Calculated properties

Within r²SCAN+rVV10, the reaction O-H* + SiCl4 + NH3 → O-SiCl3* + NH3·HCl (first ligand exchange) on α-cristobalite SiO2(101) with a single-silanol surface concentration of 4.9 × 10¹⁴ cm⁻² (periodic cell with a 1.63 nm² cross section) (remark: this method missed its lab check on barriers) is found to have an intrinsic activation energy (adsorbed state to transition state) of 0.42 eV, an E(TS) − E(separated reactants) of -0.80 eV and an E_a,rev (from adsorbed products) of 1.41 eV.